near-interfacial W-on-In defect (H added) in Al2O3 (amorphous) on In2O3(001) (bixbyite), distance to interface 1: 0.9 Å, bixbyite In2O3 side by HSE06 (remark: one site in one model; shallow levels aren't counted; the passivant doesn't stay bonded at the defect; its depth differs with its charge) => lowest-energy charge state when the Fermi level lies at the valence band edge of bixbyite In2O3 4 e, most stable charge state for EF at the bixbyite In2O3 CBM 3 e